Q: What does TASK give for the (010) surface of Ag2CdSiSeTe3 in Cm (13.1 Å film)?
A: The EA is 3.77 eV.

Q: What does GAM give for Zn2AlGa3Se8 in R-3m?
A: The compression modulus is 51 GPa.

Task: estimate the HSE06 hybrid DFT result for a tin dopant on a zinc site in wurtzite ZnTe in P63mc (1-in-18 replacement).
Answer: substitution energy E_sub 1.94 eV

Q: What does rev-vdW-DF2 give for a tin dopant on an aluminum site (site 4 of 6) in Al3As2Sb in Pm (1-in-12 replacement)?
A: The computed widest DOS gap near the Fermi level E_F is 0.232 eV and the computed HOMO-LUMO energy gap ΔE_HL is 0.000 eV.

Task: estimate the TASK result for Eu2CN2Cl2 in C2/m.
Answer: maximum atom-resolved spin moment 6.626 μ_B

Q: What does r2SCAN meta-GGA give for a (11-20) film of YScAu2Ga2 (about 9 Å thick, with Cu for the outermost Au)?
A: The computed electronic band gap is 0.00 eV.

Q: What does HSE06 hybrid DFT give for Rb2TiBr4I2 in C2/m?
A: The computed smallest direct gap is 2.362 eV.

Q: What does r2SCAN meta-GGA give for a (0 1 0)-oriented surface of ZrSb in Cmcm (d_slab = 15.6 Å)?
A: The electronic DOS in a window of about ±0.2 eV centered on the Fermi energy is 0.658 states/eV per atom.

Q: What does optB88-vdW give for Ti2MnIr2NiAl2 in P-4m2?
A: The electronic DOS in a window of about ±0.4 eV centered on the Fermi energy is 0.476 states/eV per atom.

Q: What does DFT (PBEsol) give for a (11-20)-oriented surface of BaNiGe2 in R-3m (d_slab = 14.2 Å)?
A: The computed electronic band gap is 0.00 eV.

Task: estimate the SevenNet-0 (machine-learned potential) result for an oxygen dopant on a nitrogen site (site 2 of 7) in YSc5AlN7 in Cm (1-in-14 replacement).
Answer: substitution energy E_sub -2.95 eV

Task: estimate the HSE06 hybrid DFT result for Ge3Si2C3 in Fmm2.
Answer: a 6.690 angstrom, cell length b 6.768 angstrom and cell length c 9.400 angstrom